DFT results

| Compound | Space group | System | Theory | Remark | Result | experimental value |
|---|---|---|---|---|---|---|
| cubic O3 W1 | Pm-3m, no. 221 | - | r2SCAN | doubtful: it includes the strain energy of another functional's geometry | formation energy -2.22 eV/atom | formation enthalpy = -843 kJ/mol (ReO3 type) |
| tetragonal Mn1 O2 | P4_2nm, no. 102 | at 8 GPa | PBE | - | conduction-band effective mass 1.35 m0 | - |